Calculated properties

DFT (r2SCAN) run on VWBC in Pm, No. 6 (remark: doubtful: the cell and its end members may not have kept one structure) finished: energy of mixing from VWB2 and VWC2 in the Amm2 structure = 281.0 meV/atom
DFT (r2SCAN) run on V2W2B3C in Cm, No. 8 (remark: doubtful: the cell and its end members may not have kept one structure) finished: energy of mixing from VWB2 and VWC2 in the Amm2 structure = 137.0 meV/atom
rMS-RPBEl run on V2W2BC3 in Cm, No. 8 (remark: doubtful: it includes the strain energy of another functional's geometry) finished: energy of mixing from VWB2 and VWC2 in the Amm2 structure = 328.6 meV/atom